Relaxed structures from a DFT study of the recoil ejection of H from the surface of initially bare W(110), then modified (added H: 21.2 per nm²)

They can include metastable forms, forms that only their symmetry keeps from distorting, and reference structures, such as a clean host or a free molecule. Many lattices were held, and may come from another functional. Learned potentials proposed many of the starting structures, and made any amorphous part.

A slab (18 H and 60 W atoms), relaxed in r2SCAN with the first 24 atoms held:
78
Lattice="10.4849 0 0 -3.8127 8.0879 0 0 0 24.3" pbc="T T F"
W 1.43 0.674 2
W 6.672 0.674 2
W -0.953 2.022 2
W 4.289 2.022 2
W 1.906 3.37 2
W 7.149 3.37 2
W -0.477 4.718 2
W 4.766 4.718 2
W -2.86 6.066 2
W 2.383 6.066 2
W 0 7.414 2
W 5.242 7.414 2
W 0 0 4.235
W 5.242 0 4.235
W 2.86 1.348 4.235
W 8.102 1.348 4.235
W 0.477 2.696 4.235
W 5.719 2.696 4.235
W -1.906 4.044 4.235
W 3.336 4.044 4.235
W 0.953 5.392 4.235
W 6.196 5.392 4.235
W -1.43 6.74 4.235
W 3.813 6.74 4.235
W 1.43 0.674 6.462
W 6.672 0.674 6.488
W -0.953 2.022 6.489
W 4.289 2.022 6.485
W 1.906 3.37 6.488
W 7.149 3.37 6.462
W -0.477 4.718 6.485
W 4.766 4.718 6.489
W -2.859 6.066 6.488
W 2.383 6.066 6.462
W 0 7.414 6.489
W 5.242 7.414 6.485
W 0.003 0.001 8.723
W 2.857 1.347 8.723
W 8.087 1.382 8.71
W 0.491 2.662 8.71
W 5.722 2.697 8.723
W 8.576 4.043 8.723
W 3.322 4.078 8.71
W 0.956 5.393 8.723
W 6.21 5.358 8.71
W 3.81 6.739 8.723
W -1.444 6.774 8.71
W 1.444 8.054 8.71
W 4.289 2.022 10.762
W -0.477 4.718 10.762
W 5.242 7.414 10.762
W 6.672 0.674 10.949
W 1.906 3.37 10.949
W -2.86 6.066 10.949
W -0.953 2.022 10.957
W 4.766 4.718 10.957
W 0 7.414 10.957
W 1.43 0.674 11.077
W 7.149 3.37 11.077
W 2.383 6.066 11.077
H 4.933 0.649 11.907
H 8.411 0.699 11.907
H 0.167 3.345 11.907
H 3.645 3.395 11.907
H 5.886 6.041 11.907
H -1.121 6.091 11.907
H 2.841 0.184 12.284
H 0.018 1.164 12.284
H 6.632 1.974 12.281
H 1.946 2.071 12.281
H 8.56 2.881 12.284
H 5.737 3.86 12.284
H 1.866 4.67 12.281
H 7.664 4.767 12.281
H 3.794 5.576 12.284
H 0.972 6.556 12.284
H -2.9 7.366 12.281
H 2.898 7.463 12.281
